First-principles data

formula, symmetry, method, MCIA on InP(001) (mismatch ≤ 2%) [Å²], misfit strain for the best simple lattice match to InP(001) [%]
FeSbTe, P21/c, r²SCAN, 227, 7.3